Formula & Symmetry & System & Functional & Remark & Result \\
\hline
molybdenum & Im$\bar{3}$m, cubic & substitutional potassium atom & DFT (r2SCAN) & not checked against measurements & solution energy of K relative to bulk K 6.61 eV \\
In-Zn-O in the amorphous phase (In:Zn at. ratio 2:1) & - & In atom (bonded to 5 O; 3.76 Å from the defect) at an O vacancy holding one H (charge +1; as H on metal; the missing O was bonded to 2 In and 2 Zn; nearest metals Zn at 1.8 Å, Zn at 2.0 Å, In at 2.1 Å, In at 3.0 Å and In at 3.7 Å) & HSE06 on r²SCAN geometries & such values missed their lab check, which had only other elements; a learned potential made the glass; includes a lasting rearrangement of the glass & ¹¹⁵In nuclear quadrupole coupling constant (C_Q) 133 MHz \\
hexagonal gallium nitride & - & pair made of interstitial nitrogen and scandium substituting for gallium, net spin 1 μB at charge 0 and 0 μB at charge -1 & HISS + one-dimensional multiphonon theory with HSE06 coupling & such values missed their lab check badly, and real capture can be far faster & direct multiphonon-emission cross section for conduction-band electron capture at 300 K, q = 0 8.8e-16 cm² \\
hydroxylated α-Al2O3(0001), with 15.3 bridging OH per nm² & - & band of the scissor of CH2 bonded to C and Ru (one mode per cell) at the reacting site after the step Ru(dmbd)(CO)3 → Ru(dmbd)(CO)2* + CO (dmbd = 2,3-dimethylbutadiene), 1.4 nm² cell & r²SCAN+rVV10 & such values missed their lab check in r2SCAN+rVV10; the product may have lower forms & band position (harmonic approximation) 1492 cm⁻¹ \\
monoclinic gallium oxide & - & pair made of magnesium substituting for gallium and indium substituting for gallium, charge 0, spin 1/2, on the Ga site with 6 O at a mean 2.00 Å and the Ga site with 6 O at a mean 2.00 Å, about C1 symmetry, nucleus: In with 6 O at 2.08 to 2.20 Å, part of the defect, 4.8 Å from the atom with the most spin & hybrid DFT (HSE06) & the isotropic part lacks core polarization & principal ¹¹⁵In hyperfine coupling constant of smallest magnitude -5.66 MHz; A(¹¹⁵In) principal value (second largest in magnitude) -6.80 MHz; principal ¹¹⁵In hyperfine coupling constant of largest magnitude -6.91 MHz \\
gaseous SnCl2 & - & name: tin dichloride & G0W0@ωB97X-D3(BJ)//ωB97X-D3(BJ) & - & ionization energy of occupied level 1, counted from the highest, degenerate levels grouped 10.3 eV \\
zircon-type hafnium silicate & - & pair made of the oxygen vacancy and titanium substituting for hafnium, charge -2, spin 1, about Cs symmetry, nucleus: Ti with 6 O at 2.21 to 2.55 Å, part of the defect and with the most spin & hybrid DFT (HSE06) & transition-metal guests' couplings missed their lab check; the orbital term is left out, and may be large & ⁴⁷Ti anisotropic hyperfine coupling b (A∥ = a + 2b) -5.93 MHz \\
monoclinic HfO2 & P21/c & C on O's site next to Zr on Hf's site, charge +3, spin 1/2, on the O site with 3 Hf at a mean 2.08 Å, about C1 symmetry, nucleus: C with 2 O at 1.38 to 1.40 Å, 2 Hf at 2.31 to 2.45 Å and 1 Zr at 2.63 Å, part of the defect and with the most spin & hybrid DFT (HSE06) & - & smallest-magnitude principal value of the ¹³C hyperfine tensor 34.6 MHz; intermediate-magnitude principal value of the ¹³C hyperfine tensor 36.7 MHz; A(¹³C) principal value (largest in magnitude) 215 MHz; core polarisation term of the ¹³C isotropic HFCC -66.3 MHz \\
SiH2I2 adsorbed on Si-terminated MnP-type RhSi(011) (axes b < a < c) precovered with 4.4 PF3 per nm² & - & 1.58 nm² cell & rev-vdW-DF2 & - & adsorbate net charge from Bader charge analysis 0.07 e; ΔWF on adsorption -0.06 eV; highest harmonic wavenumber of the adsorbate 2198 cm⁻¹ \\
the aqueous reaction H2O + Al(OH)2(NHAlF(OH)(H2O))(H2O) → Al(OH)2(NH2)(H2O) + AlF(OH)2(H2O) & - & undissociated molecules at 1 mol/L in pure water, no explicit solvent & LC-ωPBE-D3(BJ)/SMD//B3LYP-D4 & checked against only a few measurements & ΔG at 25 °C -27.3 kJ/mol \\
gas-phase formation of InCl$_{3}$ and CH$_{4}$ from In(CH$_{3}$)Cl$_{2}$ and HCl by protonolysis & - & - & CCSD(T)//ωB97X-D3(BJ) & the same calculation in ωB97M-V missed its lab check on activation energies; its basis overbinds saddles with such heavy atoms, so the barrier is probably too low & activation enthalpy ΔH‡ at 298 K for the singlet pathway from isolated reactants 56.3 kJ/mol \\
the reaction Hf(MeCp)(NH3)* → Hf(MeCp)(NH2)* + H* on Hf/N-terminated HfN(100) & - & - & r²SCAN+rVV10//rev-vdW-DF2 & the same calculation in rev-vdW-DF2 missed its lab check; the barrier may be too low, as DFT didn't follow the whole path & activation energy from the adsorbed reactant 0.20 eV \\